Calculated properties

HSE06 predicts that BiAgPtPd [No. 216] has a theoretical band gap with spin-orbit coupling of 0.00 eV.
r2SCAN predicts that PdNi3Y4 [No. 6] has a resistivity times mean free path along worst axis of 23.8 ×10⁻¹⁶ Ω m².